MgGeN2 (magnesium germanium nitride) [R3m]
functional: PBEsol
bulk modulus B_0: 138 GPa

SrSe [Fm-3m], on the lattice of CaSe
functional: r2SCAN
harmonic average of the effective mass of holes over crystal directions: 0.415 m₀

CuAu-ordered Ga2AsP
functional: PET-OMAD-S (machine-learned potential)
bulk modulus B_0: 71 GPa

PbFBr [P4/nmm]
functional: PET-OMAD-S (machine-learned potential)
remark: without LO-TO splitting
highest optical phonon frequency at Γ: 254 cm-1

InRb [Fd-3m]
functional: optB88-vdW
average v_F: 4.469 10⁵ m/s

Cu3Au-type Rh3Hf, -2.4% isotropic strain within the (001) plane
functional: WC
density of states N(E) averaged over approximately E_F ± 0.2 eV: 0.842 states/eV per atom
average v_F: 4.516 10⁵ m/s

NaCs3F4 [Pm-3m]
functional: PBEsol
m_e*: 0.50 m₀

TaWSi4 [P4/mmm]
functional: RPBE
density of states N(E) averaged over approximately E_F ± 0.2 eV: 0.219 states/eV per atom

Ta3Rh [Pm-3m]
functional: PET-OMAD-S (machine-learned potential)
heat of formation: -0.07 eV atom⁻¹

hcp magnesium metal, +1.5% biaxial strain in (0001), no Poisson relaxation
functional: PBE
lowest optical phonon frequency at Γ (imaginary shown as negative): 152.9 cm-1

hexagonal close-packed zinc, +3% isotropic strain within the (11-20) plane
functional: PBEsol
lattice parameter a: 2.645 Å
mass per unit volume: 7.247 g cm⁻³
mean nearest-neighbour (NN) spacing: 2.569 Å
observed: unstrained Zn (P63/mmc): a = 2.665, c = 4.947 Å (293 K); unstrained Zn (distorted hcp, P63/mmc): density = 7.13 g/cm³

gamma-MoC [P-6m2]
functional: PET-OMAD-S (machine-learned potential)
C44: 210.7 GPa
Poisson's ratio from the Hill-averaged bulk and shear moduli: 0.231
polycrystalline longitudinal sound velocity: 8.293 km/s
shear sound speed (polycrystalline): 4.905 km/s
Debye temperature Θ_D from the average sound velocity: 746.9 K
observed: MoC (phase not stated): Poisson's ratio = 0.2038 (298 K, sample density 7.60 g/cm3, not fully dense), Debye temperature = 620 K